NiCoZnO4 [Imma, No. 74] | PET-OMat-S (machine-learned potential) | volume 10 Å³/atom
GeSnO3 [Pm-3m, No. 221] | GGA-PBEsol | lowest optical phonon at the zone centre (negative if imaginary) -240.5 cm⁻¹ | mean electronic relative permittivity 7.413 | long-wavelength refractive index (mean over directions) 2.723 | birefringence (extraordinary less ordinary index) 0.000